First-principles data

Within DFT-PBEsol, LiAlS2 (P3m1) is found to have an elastic constant C13 of 24.50 GPa, an elastic constant C33 of 117.0 GPa, an elastic constant C44 of 2.14 GPa and a Poisson's ratio (Hill average) of 0.374.

Within hybrid DFT (HSE06), Zr4NiCu (Cmmm) (remark: without LO-TO splitting) is found to have a highest zone-center phonon of 223 cm-1.